[HISS] O dangling bond (backed by two Al) with Cl in place of the O near the interface of amorphous Al2O3 on monolayer MoS2, in the amorphous Al₂O₃, 2.0 Å away from interface 2 (remark: one site in one model; shallow levels aren't counted): stable charge state across the band gap of monolayer MoS₂ = 0.00 e